NaLiGeS$_3$ [Cc, no. 9]
functional: r2SCAN+rVV10
density ρ: 2.49 g/cm³
decomposition energy (negative if stable): 54 meV per atom
crystal binding energy relative to isolated atoms: 3.63 eV per atom

BaFeBO4 [P312]
functional: r2SCAN+U
E$_{form}$: -2.51 eV per atom

Gd$_9$O$_6$N$_5$ [P2/m, no. 10]
functional: GGA-PBE
V/N: 15.7 Å^3/atom

TbMnWO6 [P21]
functional: r2SCAN+U
volumetric elastic modulus: 129 GPa
shear elastic modulus: 60 GPa
Young's modulus: 157 GPa

Ba$_8$PbGe$_3$ [Pm, no. 6]
functional: r2SCAN+rVV10
density ρ: 5.33 g/cm³
decomposition energy (negative if stable): 6 meV per atom
crystal binding energy relative to isolated atoms: 3.43 eV per atom

Mn$_3$Co$_3$BeB$_2$ [P$\bar{6}$, no. 174]
functional: GGA-PBE
E$_{form}$: -0.27 eV per atom

Pr$_2$SiB$_5$ [Cmmm, no. 65]
functional: GGA-PBE
E$_{form}$: -0.46 eV per atom

Na$_2$TlBi [Fm$\bar{3}$m, no. 225]
functional: r²SCAN
V/N: 27.9 Å^3/atom

YFe$_4$N$_4$ [I4/m, no. 87]
functional: r²SCAN
density ρ: 6.27 g/cm³
decomposition energy (negative if stable): 86 meV per atom
crystal binding energy relative to isolated atoms: 5.12 eV per atom
total density of states (TDOS) at E$_F$: 0.20 per eV per atom

DyMg$_7$ [Im$\bar{3}$m, no. 229]
functional: GGA-PBE
bulk modulus B: 37 GPa

BaTl$_4$SnPo$_4$ [R$\bar{3}$m, no. 166]
functional: HSE
computed minimum direct band gap: 0.82 eV

Cs$_2$Cr$_3$ThO$_{12}$ [R3, no. 146]
functional: r²SCAN
computed minimum direct band gap: 3.10 eV